Simulation summary

Pt2Co2GeSi3 (Pm) was studied in RPBE, where its calculated band gap equals 0.00 eV.
SnTiBa2O6 (P4/mmm) (under uniaxial strain of +2% in the [001] direction, other dimensions fixed) was studied in HSE, where its calculated band gap equals 3.70 eV.
Within revPBE, Cu2Se (Pn-3m) (at 3 GPa) is found to have a calculated band gap of 1.69 eV. Measurements on Cu2Se (cubic, Fm-3m) at ambient pressure find a band gap of 1.4 eV (indirect).
InB7N8 (P-6m2) was studied in HSE06+D3(BJ), where its calculated band gap equals 0.00 eV.
α-NaOH ((001) in-plane biaxial strain of +1.5%) was studied in r²SCAN, where its calculated band gap equals 3.58 eV.
Within HSE06@PBE, AlGaAsP (Pm) (under uniaxial strain of -4.5% in the [010] direction, other dimensions fixed) is found to have a calculated band gap of 1.44 eV.
cubic Ag2O (sheared by +2.4% between the [001] and [110] axes) was studied in r2SCAN0+D4 (remark: doubtful: the step to a band edge, which was taken from another method's bands, may not hold here), where its calculated band gap equals 2.11 eV. As measured, unstrained Ag2O (Pn-3m) has a band gap of 1.4 eV (direct, approximate).
Sn2PtS5Se (P3m1) (+1% uniaxial strain along [0001], other dimensions held) was studied in HSE06@PBE, where its calculated band gap equals 1.17 eV.
cubic BiRb3 was studied in LDA (VWN), where its calculated band gap equals 0.00 eV.
Within GGA-PBEsol, GeSi2N4 (P21/m) (+0.8% uniaxial strain along [010]) is found to have a calculated band gap of 3.57 eV.
high-temperature Ru2Ge3 was studied in PW91, where its calculated band gap equals 0.34 eV. Measurements on Ru2Ge3 (P-4c2) find a band gap of 0.34 eV (tetragonal (high-temperature), high-temperature phase, from resistivity, resistivity vs temperature).
Within DFT-LDA, Sc4ZnMgSe8 (F-43m) ((001) in-plane biaxial strain of -1%) is found to have a calculated band gap of 0.30 eV.
Within RPBE, CuAuGe2 (Pmn21) is found to have a calculated band gap of 0.00 eV.
Ti3SiO8 (C2/m) (+2% biaxial strain in (001), no Poisson relaxation) was studied in GFN1-xTB (tight binding), where its calculated band gap equals 1.44 eV.
An atomically thin sheet of NiSBr was studied in revPBE, where its calculated band gap equals 0.00 eV.
Within GW (G0W0 from PBE), anatase-type SnO2 (I41/amd) (-4.5% biaxial strain in (100), no Poisson relaxation) is found to have a calculated band gap of 4.22 eV. In experiments on unstrained SnO2 (rutile, P42/mnm), the band gap is 3.5 eV.
Within HSEsol, Cu2F3 (R-3c) (same cell size and shape as Ag2F3) is found to have a calculated band gap of 0.00 eV.
MoW3Se7Te (P3m1) was studied in DFT-LDA, where its calculated band gap equals 0.69 eV.
Al5LiS8 (F-43m) was studied in AM05, where its calculated band gap equals 2.11 eV.
rutile GeO2 (P42/mnm) was studied in PBE+D3(BJ), where its calculated band gap equals 1.07 eV. Measurements on it find a band gap of 4.6 eV (rutile).
Within WC, Ti2SiSn (Pmmm) is found to have a calculated band gap of 0.00 eV.
Within GGA-PBE, BiRuO3 (R3c) (-1.5% biaxial strain in the (0001) plane) is found to have a calculated band gap of 0.00 eV.
cubic K3Sb (external pressure of 1 GPa) was studied in mBJ, where its calculated band gap equals 2.36 eV. As measured, K3Sb (cubic, Fm-3m) has a band gap of 1.4 eV (p-type).
Within PBE0@PBE, an atomically thin sheet of PbCl2 is found to have a calculated band gap of 4.72 eV.
Within GW (G0W0 from PBE), AlScO3 (R-3) is found to have a calculated band gap of 7.17 eV.
AlTi3C2 MAX phase (+1% axial strain in the [11-20] direction) was studied in GGA-PBE, where its calculated band gap equals 0.00 eV. In the lab, unstrained AlTi3C2 (MAX phase, P63/mmc) shows a band gap of 0 eV (a metal, no gap).
TlReS4 (I41/amd) was studied in GGA-PBEsol, where its calculated band gap equals 0.75 eV.
ZrSn2N4 (R3m) was studied in HSE06@PBE, where its calculated band gap equals 1.99 eV.
WS3 (P-421m) (at 2 GPa) was studied in HSE, where its calculated band gap equals 0.95 eV.
Within HSE, Mg2SSe (F-43m) is found to have a calculated band gap of 3.70 eV.
TiGe (P63mc) (on the lattice of SnGe) was studied in r²SCAN, where its calculated band gap equals 0.73 eV.
Within GGA-PBE, Ta2Si3C2Ge3 (R3m) is found to have a calculated band gap of 0.00 eV.